Within DFT (PBEsol), BaPbHf₂O₆ (#25) is found to have a G_VRH of 85.07 GPa, a polycrystalline Young's modulus (Hill) of 217.0 GPa, a Poisson's ratio νH in the Hill approximation of 0.275, a longitudinal sound velocity vl (polycrystalline) of 5.417 km/s and a polycrystalline transverse sound velocity of 3.016 km/s.
InB₆N₄As₃ (#44) was studied in r2SCAN meta-GGA, where its volume per atom equals 10.3 Å³ per atom.